DFT results

pristine W(110), bis(cyclopentadienyl)dimethylhafnium adsorbed on a full inhibitor layer of butanal (bound by butanal → C4H7O* + ½ H2; 4.0 per nm²), less one molecule per cell,, surface cell area 1.48 nm²
functional: transition-state theory on rev-vdW-DF2//r2SCAN+rVV10
remark: not checked against measurements; with estimated vibrations
Arrhenius activation energy of molecular desorption at 250 °C: 0.65 eV
log10 of the molecular desorption rate constant in s⁻¹ at 150 °C: 10.0
log10 of the molecular desorption rate constant in s⁻¹ at 250 °C: 11.5
log10 of the molecular desorption rate constant in s⁻¹ at 350 °C: 12.5

amorphous SiO2 with 4.1 OH per 100 Å² of surface, Hf(NO3)4 adsorbed on a full inhibitor layer of acetic acid (bound by AcOH + OH* → C2H3O2* + H2O; 3.4 per nm²), surface cell area 1.45 nm²
functional: transition-state theory on HSE06-D3(BJ)//r2SCAN+rVV10
remark: not checked against measurements; one patch of a glass that a learned potential made; the slab has a lower form; with estimated vibrations
Arrhenius activation energy of molecular desorption at 250 °C: 1.28 eV
log10 of the molecular desorption rate constant in s⁻¹ at 150 °C: 5.2
log10 of the molecular desorption rate constant in s⁻¹ at 250 °C: 8.2
log10 of the molecular desorption rate constant in s⁻¹ at 350 °C: 10.1

pristine Co(0001), MoCl5 adsorbed on a full inhibitor layer of aniline (bound by aniline → C6H6N* + ½ H2; 2.0 per nm²), surface cell area 1.47 nm²
functional: transition-state theory on rev-vdW-DF2//r2SCAN+rVV10
remark: not checked against measurements; the inhibitors move aside, over an unknown barrier; with estimated vibrations
Arrhenius activation energy of molecular desorption at 400 °C: 2.85 eV
log10 of the molecular desorption rate constant in s⁻¹ at 250 °C: -9.6
log10 of the molecular desorption rate constant in s⁻¹ at 400 °C: -3.4
log10 of the molecular desorption rate constant in s⁻¹ at 550 °C: 0.5

pristine Mo(110), HfCl4 adsorbed on a full inhibitor layer of bis(dimethylamino)dimethylsilane (bound by SiMe2(NMe2)2 → SiC6H17N2* + ½ H2; 2.0 per nm²), less one molecule per cell,, surface cell area 1.54 nm²
functional: transition-state theory on r2SCAN+rVV10
remark: not checked against measurements; with estimated vibrations
Arrhenius activation energy of molecular desorption at 250 °C: 2.87 eV
log10 of the frequency factor for molecular desorption in s⁻¹ at 250 °C: 17.1
log10 of the molecular desorption rate constant in s⁻¹ at 150 °C: -17.1
log10 of the molecular desorption rate constant in s⁻¹ at 250 °C: -10.6
log10 of the molecular desorption rate constant in s⁻¹ at 350 °C: -6.1

hydroxylated monoclinic ZrO2(-111), with 4.5 bridging OH per nm², MoCl5 adsorbed on a full inhibitor layer of aniline (bound by aniline + OH* → C6H6N* + H2O; 2.3 per nm²), less one molecule per cell,, 1.33 nm² cell
functional: transition-state theory on optB88-vdW//r2SCAN+rVV10
remark: not checked against measurements; with estimated vibrations
Arrhenius activation energy of molecular desorption at 400 °C: 2.27 eV
log10 of the molecular desorption rate constant in s⁻¹ at 250 °C: -4.1
log10 of the molecular desorption rate constant in s⁻¹ at 400 °C: 0.8
log10 of the molecular desorption rate constant in s⁻¹ at 550 °C: 3.9

amorphous Al2O3 with 7.2 OH per 100 Å² of surface, tricarbonyl(cycloheptatriene)molybdenum adsorbed on a full inhibitor layer of ethanol (bound by EtOH + OH* → C2H5O* + H2O; 5.4 per nm²), less one molecule per cell,, surface cell area 1.11 nm²
functional: transition-state theory on optB88-vdW//r2SCAN+rVV10
remark: not checked against measurements; one patch of a glass that a learned potential made; the slab has a lower form; with estimated vibrations
Arrhenius activation energy of molecular desorption at 250 °C: 1.12 eV
log10 of the molecular desorption rate constant in s⁻¹ at 150 °C: 5.9
log10 of the molecular desorption rate constant in s⁻¹ at 250 °C: 8.4
log10 of the molecular desorption rate constant in s⁻¹ at 350 °C: 10.1

OH- and NH-terminated β-Si3N4(0001) (6.0 OH/nm², 6.0 NH/nm²), tetrakis(dimethylamido)hafnium adsorbed, surface cell area 1.50 nm²
functional: transition-state theory on r2SCAN+rVV10
remark: not checked against measurements; the slab has a lower form
Arrhenius activation energy of molecular desorption at 250 °C: 0.95 eV
log10 of the frequency factor for molecular desorption in s⁻¹ at 250 °C: 20.6
log10 of the molecular desorption rate constant in s⁻¹ at 150 °C: 9.3
log10 of the molecular desorption rate constant in s⁻¹ at 250 °C: 11.5
log10 of the molecular desorption rate constant in s⁻¹ at 350 °C: 12.9

bare TiN(100) slab, TiCl4 adsorbed on a full inhibitor layer of bis(dimethylamino)dimethylsilane (bound by SiMe2(NMe2)2 → SiC4H12N* + C2H6N*; 1.1 per nm²), surface cell area 1.78 nm²
functional: transition-state theory on rev-vdW-DF2//r2SCAN+rVV10
remark: not checked against measurements; with estimated vibrations
Arrhenius activation energy of molecular desorption at 250 °C: 2.46 eV
log10 of the molecular desorption rate constant in s⁻¹ at 150 °C: -11.1
log10 of the molecular desorption rate constant in s⁻¹ at 250 °C: -5.5
log10 of the molecular desorption rate constant in s⁻¹ at 350 °C: -1.7

bare Pt(111), HfCl4 adsorbed on a full inhibitor layer of acetic acid (bound by AcOH → C2H3O2* + ½ H2; 7.2 per nm²), less one molecule per cell,, 1.67 nm² cell
functional: transition-state theory on optB88-vdW//r2SCAN+rVV10
remark: not checked against measurements; with estimated vibrations
Arrhenius activation energy of molecular desorption at 250 °C: 1.01 eV
log10 of the molecular desorption rate constant in s⁻¹ at 150 °C: 5.2
log10 of the molecular desorption rate constant in s⁻¹ at 250 °C: 7.5
log10 of the molecular desorption rate constant in s⁻¹ at 350 °C: 9.0

amorphous Ta2O5 with 4.7 OH per 100 Å² of surface, tetrakis(dimethylamido)hafnium adsorbed on a full inhibitor layer of acetylacetone (enol) (bound by Hacac + OH* → C5H7O2* + H2O; 3.1 per nm²), surface cell area 1.27 nm²
functional: transition-state theory on r2SCAN+rVV10
remark: not checked against measurements; one patch of a glass that a learned potential made; the slab has a lower form; with estimated vibrations
Arrhenius activation energy of molecular desorption at 250 °C: 0.74 eV
log10 of the frequency factor for molecular desorption in s⁻¹ at 250 °C: 19.1
log10 of the molecular desorption rate constant in s⁻¹ at 150 °C: 10.3
log10 of the molecular desorption rate constant in s⁻¹ at 250 °C: 12.0

pristine Ru(0001), HfCl4 adsorbed on a full inhibitor layer of aniline (bound by aniline → C6H6N* + ½ H2; 1.9 per nm²), less one molecule per cell,, surface cell area 1.57 nm²
functional: transition-state theory on rev-vdW-DF2//r2SCAN+rVV10
remark: not checked against measurements; with estimated vibrations
Arrhenius activation energy of molecular desorption at 250 °C: 2.87 eV
log10 of the molecular desorption rate constant in s⁻¹ at 150 °C: -16.6
log10 of the molecular desorption rate constant in s⁻¹ at 250 °C: -10.1
log10 of the molecular desorption rate constant in s⁻¹ at 350 °C: -5.7

amorphous Si2N2O with 1.7 NH2, 3.4 OH and 3.4 NH per nm², Ge2H6 adsorbed, 1.18 nm² cell
functional: transition-state theory on ωB97M-V//r2SCAN+rVV10
remark: not checked against measurements; one patch of a glass that a learned potential made; the slab has a lower form
Arrhenius activation energy of molecular desorption at 250 °C: 0.44 eV
log10 of the molecular desorption rate constant in s⁻¹ at 150 °C: 10.6
log10 of the molecular desorption rate constant in s⁻¹ at 250 °C: 11.7
log10 of the molecular desorption rate constant in s⁻¹ at 350 °C: 12.3
log10 of the molecular desorption rate constant in s⁻¹ at 450 °C: 12.8

bare Cu(111), (cyclopentadienyl)tris(dimethylamido)hafnium adsorbed on a full inhibitor layer of hexafluoroacetylacetone (enol) (bound by Hhfac → C5HO2F6* + ½ H2; 2.7 per nm²), less one molecule per cell,, 1.48 nm² cell
functional: transition-state theory on rev-vdW-DF2//r2SCAN+rVV10
remark: not checked against measurements; the inhibitors move aside, over an unknown barrier; with estimated vibrations
Arrhenius activation energy of molecular desorption at 250 °C: 0.79 eV
log10 of the molecular desorption rate constant in s⁻¹ at 150 °C: 9.6
log10 of the molecular desorption rate constant in s⁻¹ at 250 °C: 11.5
log10 of the molecular desorption rate constant in s⁻¹ at 350 °C: 12.7

amorphous HfO2 with 6.7 OH per 100 Å² of surface, (cyclopentadienyl)tris(dimethylamido)hafnium adsorbed on a full inhibitor layer of butylphosphonic acid (bound by BuPO3H2 + OH* → PC4H10O3* + H2O; 3.3 per nm²), surface cell area 1.19 nm²
functional: transition-state theory on ωB97M-V//r2SCAN+rVV10
remark: not checked against measurements; one patch of a glass that a learned potential made; with estimated vibrations
Arrhenius activation energy of molecular desorption at 250 °C: 0.86 eV
log10 of the molecular desorption rate constant in s⁻¹ at 150 °C: 8.8
log10 of the molecular desorption rate constant in s⁻¹ at 250 °C: 10.8
log10 of the molecular desorption rate constant in s⁻¹ at 350 °C: 12.1

bare TiSi2(001) in the C54 phase, tricarbonyl(2,3-dimethylbutadiene)ruthenium adsorbed, surface cell area 1.57 nm²
functional: transition-state theory on optB88-vdW//r2SCAN+rVV10
remark: not checked against measurements; the slab has a lower form
Arrhenius activation energy of molecular desorption at 250 °C: 2.84 eV
log10 of the molecular desorption rate constant in s⁻¹ at 150 °C: -12.2
log10 of the molecular desorption rate constant in s⁻¹ at 250 °C: -5.7
log10 of the molecular desorption rate constant in s⁻¹ at 350 °C: -1.3
log10 of the molecular desorption rate constant in s⁻¹ at 450 °C: 1.8

amorphous InGaZnO4 with 6.9 OH per 100 Å² of surface, MoO2Cl2 adsorbed on a full inhibitor layer of (dimethylamino)trimethylsilane (bound by SiMe3(NMe2) + H* → SiC3H9* + C2H7N; 3.4 per nm²), less one molecule per cell,, surface cell area 1.16 nm²
functional: transition-state theory on r2SCAN+rVV10
remark: not checked against measurements; one patch of a glass that a learned potential made; the slab has a lower form; with estimated vibrations
Arrhenius activation energy of molecular desorption at 400 °C: 1.28 eV
log10 of the frequency factor for molecular desorption in s⁻¹ at 400 °C: 17.0
log10 of the molecular desorption rate constant in s⁻¹ at 250 °C: 4.6
log10 of the molecular desorption rate constant in s⁻¹ at 400 °C: 7.4
log10 of the molecular desorption rate constant in s⁻¹ at 550 °C: 9.1